DFT results

Calculations on orthorhombic PbIr2Ge (space group Pmc21) with r2SCAN-L (remark: doubtful: it includes the strain energy of another functional's geometry) yield a mixing energy relative to IrGe and IrPb in the Pnma structure of 123.5 meV atom⁻¹.